{"formula": "K on Mo's site in amorphous MoN", "case": "mean over sites", "xc": "RPBE on r2SCAN geometries", "remark": "not checked against measurements; a learned potential made the glass; other atoms move most in some hops; some hops don't start from their lowest state; only 1 site gave a value; sites were chosen for an easy hop of the host's atom", "Em (hop into adjacent Mo vacancy) [eV]": 0.43}